First-principles data

Task: estimate the PET-MAD-S 1.6 (machine-learned potential) result for Ga4AlBP6 (P3m1).
Answer: Hill-averaged shear modulus G_H 55.35 GPa, E_Hill 137.3 GPa, stiffness matrix element C11 165.0 GPa, stiffness matrix element C12 51.60 GPa, stiffness matrix element C13 41.52 GPa and stiffness matrix element C33 194.3 GPa

Q: What does SevenNet-0 (machine-learned potential) give for PdIn2 (I4/mcm)?
A: The Hill-averaged shear modulus G_H is 14.30 GPa, the E_Hill is 40.41 GPa, the stiffness matrix element C11 is 103.7 GPa, the stiffness matrix element C12 is 71.74 GPa, the stiffness matrix element C13 is 68.62 GPa and the stiffness matrix element C33 is 83.20 GPa.